{"compound": "monoclinic HfO2", "space_group": "P21/c", "system": "Rh on Hf's site, charge -3, atom: O with 2 Hf at 2.01 to 2.10 Å and 1 Rh at 2.10 Å, 2.1 Å from the defect", "method": "DFT-r2SCAN", "O Bader charge q (ground state) [e]": -1.23, "change in O Bader charge relative to the perfect crystal [e]": 0.06}
{"compound": "corundum (alumina)", "system": "Ga_Al-Vac_O associate, charge +2, atom: O with 1 Ga at 1.89 Å and 3 Al at 1.90 to 2.00 Å, 1.9 Å from the defect", "method": "DFT-r2SCAN", "O Bader charge q (ground state) [e]": -1.56, "change in O Bader charge relative to the perfect crystal [e]": 0.12}
{"compound": "amorphous SiO2 with 4.1 OH per nm²", "system": "surface O atom (bonded to Si, and to Hf of the adsorbate; 0.5 Å below the adsorbate-free surface's top heavy atom; one of 3 alike) beside the adsorbed product of the step O-H* + (O)2Hf(C5H5)(NMe2)* → (O)3Hf(C5H5)* + HNMe2 (earlier: HfCp(NMe2)3 binds at O-H and loses NMe2 as HNMe2, then the grafted group loses NMe2 as HNMe2 to another O-H), coverage 0.69 per nm²", "method": "r2SCAN on r2SCAN+rVV10 geometries", "remark": "one small patch, and a learned potential made the glass; the surface is metastable, as it has a lower form; the product may have lower forms", "ground-state QTAIM charge of O [e]": -1.45, "O Bader charge (core-hole state, incl. hole charge) [e]": -0.83, "spread of initial-state O 1s binding-energy shifts over like sites (maximum minus minimum) [eV]": 0.28}
{"compound": "InGaZnO4 (IGZO)", "space_group": "P2/m", "system": "Hf_In-F_i associate, row-type Ga/Zn order, net charge 0, at the In position surrounded by 6 O between 2.17 and 2.23 Å away", "method": "DFT-r2SCAN", "O Bader charge averaged over 2 atoms located 1.9 Å from the center of the defect [e]": -1.27, "atoms-in-molecules (AIM) charge of one oxygen atom 2.1 Å from the defect's center [e]": -1.31, "atoms-in-molecules (AIM) charge of one oxygen atom 2.2 Å from the defect's center [e]": -1.32, "Zn Bader charge averaged over 2 atoms located 2.5 Å from the center of the defect [e]": 1.37, "atoms-in-molecules (AIM) charge of one indium atom 2.7 Å from the defect's center [e]": 1.96, "atoms-in-molecules (AIM) charge of one oxygen atom 3.0 Å from the defect's center [e]": -1.32}